First-principles data

- CRuZr6 (P-1, triclinic): MACE-MPA-0 (machine-learned potential) arithmetic mean of the Voigt and Reuss shear moduli 37.44 GPa, VRH-averaged elastic modulus E 101.4 GPa, νH 0.354, longitudinal sound velocity vl (polycrystalline) 4.841 km s⁻¹, polycrystalline transverse sound velocity 2.301 km s⁻¹, Debye temperature ΘD from the average sound velocity 286.9 K
- MnNi6Rh (Fmmm, orthorhombic): MACE-MPA-0 (machine-learned potential) arithmetic mean of the Voigt and Reuss shear moduli 88.94 GPa, VRH-averaged elastic modulus E 231.3 GPa, νH 0.300, longitudinal sound velocity vl (polycrystalline) 5.872 km s⁻¹, polycrystalline transverse sound velocity 3.137 km s⁻¹, Debye temperature ΘD from the average sound velocity 459.4 K
- CdGeNa2O4 (I-4, tetragonal): MACE-MPA-0 (machine-learned potential) arithmetic mean of the Voigt and Reuss shear moduli 21.84 GPa, VRH-averaged elastic modulus E 58.73 GPa, single-crystal elastic constant C11 94.03 GPa, single-crystal elastic constant C12 42.14 GPa, single-crystal elastic constant C13 57.53 GPa, single-crystal elastic constant C33 67.31 GPa
- CoIr7 (Fm-3m, cubic): SevenNet-l3i5 (machine-learned potential) arithmetic mean of the Voigt and Reuss shear moduli 122.8 GPa, VRH-averaged elastic modulus E 327.5 GPa, single-crystal elastic constant C11 425.4 GPa, single-crystal elastic constant C12 280.0 GPa, single-crystal elastic constant C44 174.4 GPa, νH 0.334
- Cu7Cd (Fm-3m): GFN1-xTB (tight binding) arithmetic mean of the Voigt and Reuss shear moduli 14.23 GPa, VRH-averaged elastic modulus E 39.92 GPa, single-crystal elastic constant C11 79.06 GPa, single-crystal elastic constant C12 62.83 GPa, single-crystal elastic constant C44 20.73 GPa, νH 0.403
- Cd2GaBiO6 (R3), on the lattice of Mg2GaBiO6: MACE-MPA-0 (machine-learned potential) arithmetic mean of the Voigt and Reuss shear moduli 62.59 GPa, VRH-averaged elastic modulus E 172.9 GPa, single-crystal elastic constant C11 377.6 GPa, single-crystal elastic constant C12 256.0 GPa, single-crystal elastic constant C13 188.8 GPa, single-crystal elastic constant C33 252.9 GPa
- GaSiTi2 (P6_3/mmc, hexagonal): PET-OMAD-S (machine-learned potential) arithmetic mean of the Voigt and Reuss shear moduli 21.67 GPa, VRH-averaged elastic modulus E 60.77 GPa, single-crystal elastic constant C11 102.5 GPa, single-crystal elastic constant C12 99.93 GPa, single-crystal elastic constant C13 98.09 GPa, single-crystal elastic constant C33 159.0 GPa
- Zr2NbSb (P4/mmm): PET-OMat-S (machine-learned potential) arithmetic mean of the Voigt and Reuss shear moduli 47.50 GPa, VRH-averaged elastic modulus E 125.2 GPa, single-crystal elastic constant C11 175.5 GPa, single-crystal elastic constant C12 97.49 GPa, single-crystal elastic constant C13 74.04 GPa, single-crystal elastic constant C33 192.6 GPa
- lithium aluminum disulfide (I-42d, tetragonal): PET-OMat-S (machine-learned potential) arithmetic mean of the Voigt and Reuss shear moduli 24.06 GPa, VRH-averaged elastic modulus E 61.42 GPa, single-crystal elastic constant C11 67.96 GPa, single-crystal elastic constant C12 28.88 GPa, single-crystal elastic constant C13 38.34 GPa, single-crystal elastic constant C33 64.96 GPa
- Ca3HgO (Pm-3m, cubic), with the lattice vectors of Ca3ZnO: GGA-PBEsol (remark: doubtful) arithmetic mean of the Voigt and Reuss shear moduli 35.58 GPa, VRH-averaged elastic modulus E 88.57 GPa, single-crystal elastic constant C11 91.57 GPa, single-crystal elastic constant C12 40.88 GPa, νH 0.244, longitudinal sound velocity vl (polycrystalline) 4.511 km s⁻¹
- AlGaS2Se (Cm, monoclinic): PET-OMat-S (machine-learned potential) arithmetic mean of the Voigt and Reuss shear moduli 18.48 GPa, VRH-averaged elastic modulus E 44.98 GPa, νH 0.217, longitudinal sound velocity vl (polycrystalline) 3.897 km s⁻¹, polycrystalline transverse sound velocity 2.342 km s⁻¹, Debye temperature ΘD from the average sound velocity 268.7 K
- As4In7Sb3 (R3, rhombohedral): SevenNet-l3i5 (machine-learned potential) arithmetic mean of the Voigt and Reuss shear moduli 16.65 GPa, VRH-averaged elastic modulus E 44.11 GPa, single-crystal elastic constant C11 66.09 GPa, single-crystal elastic constant C12 31.01 GPa, single-crystal elastic constant C13 28.40 GPa, single-crystal elastic constant C33 68.43 GPa